Calculated properties

When cubic Cd1 O6 Sr2 Te1 in Fm-3m is calculated with mBEEF, the average electron effective mass is 0.27 m0.

We ran HSE06 on Pb5S2Se3 in R-3m (remark: doubtful) and found that its directional harmonic mean hole mass ⟨1/mh*⟩⁻¹ is 0.139 m0.

We ran HSE06 on CsK3AuCl3 in Pm-3m and found that its maximum phonon frequency at Γ (simulation cell) is 145.8 cm⁻¹ and its ΔE_mix vs. Pm-3m K4AuCl3 and Pm-3m Cs4AuCl3 is 22.07 meV per atom.

We ran HSE03 on cubic ordered Hf0.75Ti0.25C in Pm-3m and found that its electronic DOS in a window of about ±0.2 eV centered on the Fermi energy is 0.069 states/eV per atom.

When trigonal Fe2 Hf3 Mn1 Sb6 in P-31m is calculated with r²SCAN, the electronic DOS in a window of about ±0.4 eV centered on the Fermi energy is 0.508 states/eV per atom, the maximum phonon frequency at Γ (simulation cell) is 261.9 cm⁻¹ and the ΔE_mix vs. P-3m1 MnHfSb2 and P-3m1 FeHfSb2 is 107.6 meV per atom.

When monoclinic Br5 In1 K2 in C2 is calculated with r²SCAN, the heat of formation is -1.6 eV per atom.

When PdCu4Sb in F-43m (at 12 GPa) is calculated with r²SCAN, the softest optical mode frequency at q = 0 (negative if unstable) is 53.72 cm⁻¹.

We ran HSE06 on orthorhombic K2 Mg1 Na2 P4 Zn3 in Fmm2 and found that its lattice parameter a is 8.324 Å, its length of lattice vector b is 8.361 Å, its cell length c is 15.11 Å, its density is 2.959 g/cm³, its ⟨dNN⟩ is 2.712 Å and its shortest P nearest-neighbour distance is 2.478 Å.

We ran HSE06 on rhombohedral Ge1 Mg1 O6 Y2 in R-3 and found that its theoretical band gap is 6.8 eV.

When tetragonal Cu3 Hg1 Pd2 in P4/mmm is calculated with r²SCAN, the softest optical mode frequency at q = 0 (negative if unstable) is 76.19 cm⁻¹.

We ran GGA-PBEsol on tetragonal Ag1 Ca1 Si2 Zn1 in I-4m2 (-1.5% biaxial strain parallel to (001)) and found that its electronic DOS in a window of about ±0.2 eV centered on the Fermi energy is 0.192 states/eV per atom, its total energy per atom referenced to zero strain is 3.957 meV per atom and its mean in-plane stress σ∥ (positive = tensile) is -2.309 GPa.

We ran HSE06 on rhombohedral Be1 Se3 Te1 Zn3 in R3m and found that its heat of formation is -0.7 eV per atom.

We ran OFR2 on CdAg2TiS4 in I-4 and found that its theoretical band gap is 1.1 eV.

We ran GGA-PBEsol on TaPtZn2 in P4mm and found that its V/N is 15 Å^3/atom.

When tetragonal Er1 P2 Ti2 Zr1 in I4mm is calculated with HSE12s, the net spin moment is 0.7 μB per atom.

We ran optB88-vdW on tetragonal Al2 Ni1 Pt1 in P4/mmm (in the RuPtAl2 lattice) and found that its net spin moment is 0.0 μB per atom.

When tetragonal Ag1 Au2 Zn1 in P4/mmm is calculated with HSE06, the V/N is 17 Å^3/atom.

When bismuthinite (Bi2S3) in Pnma (-2.4% [001] uniaxial strain, lateral dimensions fixed) is calculated with r2SCAN+D3(BJ), the total energy per atom referenced to zero strain is 3.241 meV per atom and the uniaxial stress (tension positive) is -1.787 GPa.

We ran r²SCAN on rhombohedral Bi1 Lu1 O3 in R-3 (at 4 gigapascals) and found that its lattice parameter a is 5.886 Å, its cell length c is 14.27 Å, its density is 10.05 g/cm³, its ⟨dNN⟩ is 2.189 Å, its shortest Lu nearest-neighbour distance is 2.172 Å and its first-shell Lu bond distance (max.) is 2.281 Å.

We ran HSE06 on Hf4AuSnN2 in P-6m2 (remark: doubtful: it includes the strain energy of another functional's geometry) and found that its heat of formation is -1.1 eV per atom.

We ran HSE06 on tetragonal Ba3 Ga2 O6 in I4/mmm (in the Sr3Ga2O6 lattice) and found that its softest optical mode frequency at q = 0 (negative if unstable) is 70.44 cm⁻¹.

When trigonal C1 Nb1 Ru1 V1 in P-3m1 is calculated with MACE-MPA-0 (machine-learned potential), the V/N is 13 Å^3/atom.

When monoclinic H1 La1 Se1 Te1 in Pm is calculated with rVV10, the incompressibility is 37 GPa.

When orthorhombic C1 N3 Nb1 W3 in Amm2 is calculated with HSE06, the theoretical band gap is 0.0 eV.